Computed values

Calculations on the (11-20) surface of Hf6SnC [R-3] (8.5 Å film) with r2SCAN meta-GGA yield a surface formation energy of 2.0 J m-2.
Calculations on the (100) surface plane of Ba2 In1 Mg6 [#12] (film thickness 15.9 Å) with HISS (remark: doubtful: it includes the strain energy of another functional's geometry) yield a surface formation energy of 0.5 J m-2.
Calculations on the (100) surface of HfTi2SiO8 [Imm2] (9.6 Å film) with SevenNet-0 (machine-learned potential) yield a surface formation energy of 0.6 J m-2.
Calculations on the (100) surface plane of tetragonal perovskite cesium strontium chloride (film thickness 11.6 Å) with HSE06 hybrid DFT yield a surface formation energy of 0.2 J m-2.
With DFT (PBEsol), we obtain for the (010) surface plane of In2 Pd1 Pt2 Sn1 Y3 [#38] (film thickness 6.6 Å) a surface formation energy of 1.6 J m-2.
With r2SCAN meta-GGA, we obtain for the (11-20) surface of SrAuAg [P-6m2] (7.1 Å film) a surface formation energy of 0.8 J m-2.
With MEAM (force field), we obtain for the (010) surface of TiPt2 [Immm] (11.3 Å film) a surface formation energy of 3.0 J m-2.
With BEEF-vdW, we obtain for the (010) surface plane of σ-nickel pyrophosphate (film thickness 9.8 Å) (remark: not the ground state; doubtful: it includes the strain energy of another functional's geometry) a surface formation energy of 0.5 J m-2.
Calculations on the (11-20) surface plane of Be1 Cd4 S1 Se4 [#160] (film thickness 8.2 Å) with N12-SX (remark: doubtful: it includes the strain energy of another functional's geometry) yield a surface formation energy of 0.2 J m-2.
Calculations on the (010) surface of MgRhSi2 [Cmcm] (13.4 Å film) with DFT (PBEsol) yield a surface formation energy of 1.3 J m-2.
Calculations on the (11-20) surface of MgS2 [R-3m] (5.9 Å film) with r²SCAN+D4 (remark: doubtful: it includes the strain energy of another functional's geometry) yield a surface formation energy of 0.8 J m-2.
With r²SCAN+SOC, we obtain for the (110) surface plane of Hf2 Mo1 Ru1 [#123] (film thickness 6.8 Å) (remark: doubtful: it includes the strain energy of another functional's geometry) a surface formation energy of 2.5 J m-2.
Calculations on the (010) surface plane of C1 K1 N1 Se1 [#14] (film thickness 11.2 Å) with HSE06 hybrid DFT yield a surface formation energy of 0.1 J m-2.
Calculations on the (010) surface plane of Ag4 Au3 [#71] (film thickness 6.1 Å) with HSE12s (remark: doubtful: it includes the strain energy of another functional's geometry) yield a surface formation energy of 0.9 J m-2.
With r2SCAN meta-GGA, we obtain for the (110) surface plane of ordered Zr0.5Ti0.5Pd [#123] (film thickness 10.8 Å) a surface formation energy of 1.6 J m-2.
With r2SCAN meta-GGA, we obtain for the (10-10) surface of CoPdSn2 [P-3m1] (13.6 Å film) (remark: doubtful: it includes the strain energy of another functional's geometry) a surface formation energy of 1.2 J m-2.
Calculations on the (100) surface of Pd2Al [I4/mmm] (13.2 Å film) with r²SCAN+rVV10 yield a surface formation energy of 2.3 J m-2.
With SevenNet-0 (machine-learned potential), we obtain for the (110) surface of Ti4RhAg [P4/mmm] (8.5 Å film) a surface formation energy of 1.6 J m-2.
With DFT-LDA, we obtain for the (110) surface plane of Co2 Hf1 Sc1 [#123] (film thickness 8.8 Å) (remark: doubtful: it includes the strain energy of another functional's geometry) a surface formation energy of 2.2 J m-2.
Calculations on the (001) surface plane of Cu1 Pt1 Zn3 [#15] (film thickness 6.5 Å) with PET-OMat-S (machine-learned potential) yield a surface formation energy of 0.9 J m-2.
With HSE06 hybrid DFT, we obtain for the (10-10) surface plane of Co1 Pd1 [#164] (film thickness 9.1 Å) (remark: doubtful: it includes the strain energy of another functional's geometry) a surface formation energy of 1.5 J m-2.
With PBEsol+D3(BJ), we obtain for the (11-20) surface plane of Al2 As2 Sr1 [#194] (film thickness 8.0 Å) (remark: doubtful: it includes the strain energy of another functional's geometry) a surface formation energy of 1.1 J m-2.
Calculations on the (100) surface plane of Be1 C1 N2 [#119] (film thickness 5.9 Å) with r²SCAN+rVV10 yield a surface formation energy of 0.7 J m-2.
With optB88-vdW, we obtain for the (100) surface plane of Ba3 Ca1 Sr2 [#65] (film thickness 6.6 Å) (remark: doubtful: it includes the strain energy of another functional's geometry) a surface formation energy of 0.4 J m-2.
Calculations on the (11-20) surface plane of B2 C2 Hf1 Sr1 [#164] (film thickness 5.9 Å) with DFT (PBEsol) yield a surface formation energy of 1.4 J m-2.
Calculations on the (10-10) surface plane of Cr1 Ni5 [#189] (film thickness 7.4 Å) with r2SCAN meta-GGA (remark: doubtful) yield a surface formation energy of 2.5 J m-2.
Calculations on the (100) surface plane of B1 O2 Se1 Y1 [#36] (film thickness 5.6 Å) with r2SCAN meta-GGA yield a surface formation energy of 0.4 J m-2.
With HISS+SOC, we obtain for the (10-10) surface plane of Mg3 Pt1 Si2 Y3 [#189] (film thickness 6.2 Å) (remark: doubtful: it includes the strain energy of another functional's geometry) a surface formation energy of 1.4 J m-2.
Calculations on the (010) surface plane of YS2 (yttrium disulfide) [#12] (film thickness 4.3 Å) with PET-OMat-S (machine-learned potential) yield a surface formation energy of 0.6 J m-2.
Calculations on the (010) surface plane of Au5 Ca6 Pd1 [#65] (film thickness 22.6 Å) with DFT-LDA (remark: doubtful: it includes the strain energy of another functional's geometry) yield a surface formation energy of 0.8 J m-2.
Calculations on the (101) surface of TaRu5Si4 [P4/mmm] (5.7 Å film) with MACE-MPA-0 (machine-learned potential) yield a surface formation energy of 2.5 J m-2.
Calculations on the (100) surface plane of Bi1 Mg8 [#139] (film thickness 19.4 Å) with DFT (PBEsol) yield a surface formation energy of 0.7 J m-2.